{"compound": "amorphous phase of InGaZnO₄ (3 K/ps quench)", "system": "Ga atom (bonded to 4 O; 3.69 Å from the defect) at an O vacancy (charge 0; the missing O was bonded to 1 In, 1 Ga and 2 Zn; nearest metals Ga at 1.7 Å, Zn at 1.7 Å, In at 2.6 Å, Zn at 2.8 Å and Ga at 3.7 Å)", "method": "DFT (r2SCAN)", "remark": "such values missed their lab check; a learned potential made the glass", "⁷¹Ga quadrupolar coupling constant C_Q [MHz]": 5.4, "electric field gradient asymmetry parameter": 0.62}
{"compound": "Ga₂O₃ in the amorphous state", "system": "Ga atom (bonded to 5 O; 2.81 Å from the defect) at an O vacancy holding two H (charge +2; as one H on metal and a hydroxyl; the missing O was bonded to 3 Ga; nearest metals Ga at 1.8 Å, Ga at 1.9 Å, Ga at 2.4 Å, Ga at 3.1 Å and Ga at 3.5 Å)", "method": "DFT (r2SCAN)", "remark": "such values missed their lab check; a learned potential made the glass", "⁷¹Ga quadrupolar coupling constant C_Q [MHz]": 16.3, "electric field gradient asymmetry parameter": 0.15}
{"compound": "amorphous gallium zinc oxide with an atomic Ga:Zn ratio of 1:1", "system": "Ga atom (bonded to 4 O at 1.80 to 1.90 Å), defect-free quenched configuration #1", "method": "DFT (r2SCAN)", "remark": "such values missed their lab check; a learned potential made the glass", "⁷¹Ga quadrupolar coupling constant C_Q [MHz]": 14.3, "electric field gradient asymmetry parameter": 0.59}
{"compound": "amorphous 1:3:2 indium-gallium-zinc oxide", "system": "Ga atom (with a share of the trapped electrons; neighbours O at 1.87, 1.88 and 1.97 Å; nearest metal Ga at 2.47 Å; 1.71 Å from the defect) at an O vacancy (charge 0; the missing O was bonded to 3 Ga; nearest metals Ga at 1.4 Å, Ga at 1.7 Å, Ga at 2.1 Å, Ga at 3.5 Å and Ga at 3.5 Å)", "method": "LAK on r2SCAN geometries", "remark": "such values missed their lab check; a learned potential made the glass; the sign means little, as η is near 1", "⁷¹Ga quadrupolar coupling constant C_Q [MHz]": -25.9, "electric field gradient asymmetry parameter": 0.93}
{"compound": "amorphous 2:1:1 indium-gallium-zinc oxide", "system": "Ga atom (neighbours O at 1.82, 1.85 and 1.92 Å; H at 1.61 Å; nearest metal Zn at 2.79 Å; 1.61 Å from the defect) at an O vacancy holding one H (charge +1; as H on metal; the missing O was bonded to 1 Ga and 2 Zn; nearest metals Ga at 1.9 Å, Zn at 2.0 Å, Zn at 2.8 Å, Zn at 3.0 Å and Zn at 3.3 Å)", "method": "DFT (r2SCAN)", "remark": "such values missed their lab check; a learned potential made the glass", "⁷¹Ga quadrupolar coupling constant C_Q [MHz]": 18.7, "electric field gradient asymmetry parameter": 0.17}
{"compound": "amorphous In-Ga-Zn oxide (In:Ga:Zn = 2:1:2)", "system": "Ga atom (bonded to 4 O; 3.34 Å from the defect) at an O vacancy holding two H (charge 0; as two H on metals; the missing O was bonded to 3 In and 1 Ga; nearest metals Ga at 1.9 Å, In at 2.3 Å, In at 2.6 Å, In at 2.6 Å and Ga at 3.3 Å)", "method": "HSE06 on r2SCAN geometries", "remark": "such values missed their lab check; a learned potential made the glass; the sign means little, as η is near 1", "⁷¹Ga quadrupolar coupling constant C_Q [MHz]": -21.5}